Computed values

| Formula | Symmetry | Method | Result |
|---|---|---|---|
| gallium antimonate | I4$_{1}$md, No. 109 | r2SCAN | electronic permittivity by r2SCAN 4.04 |
| inverse perovskite CInTi$_{3}$ | - | r2SCAN | energy of formation -0.65 eV per atom |